Calculated properties

Formula, Space group, Theory, Net moment [μB/atom]
AlN, P4_332, DFT-r2SCAN, 0.00